Simulation summary

Au1 Na1 Se2 [P2$_1$/c, monoclinic], (010) slab, 8.4 Å film / HISS / EA 4.59 eV